Simulation summary

Formula & Space group & Case & Functional & Result \\
\hline
tetragonal Cs$_3$PdF$_5$ & P4/mmm & - & r2SCAN+rVV10 & volume 24.5 Å³ per atom \\
Ca4F7 & Immm & - & r2SCAN+rVV10 & density 3.04 g/cm³; energy above competing phases 47 meV/atom; cohesive energy 5.42 eV/atom \\
tetragonal Ti$_2$MoGe$_2$ & P4/mbm & element: Ge & a learned potential, harmonic, on a structure that the potential relaxed and DFT didn't & lowest optical phonon at Γ (negative if imaginary) by a learned potential 111 cm⁻¹; highest phonon at Γ without the LO shift by a learned potential 339 cm⁻¹; lowest phonon among the waves that double the cell (negative if imaginary) by a learned potential 88 cm⁻¹; most imaginary phonon (negative, or 0 if there is none) by a learned potential 0 cm⁻¹; top of the phonon spectrum by a learned potential 351 cm⁻¹; mean phonon frequency by a learned potential 213 cm⁻¹ \\
tetragonal LiBaAuSnAs & P4/nmm & - & GGA-PBE & density 7.21 g/cm³; energy above competing phases -7 meV/atom; cohesive energy 3.29 eV/atom; states at Fermi level 0.35 per eV per atom \\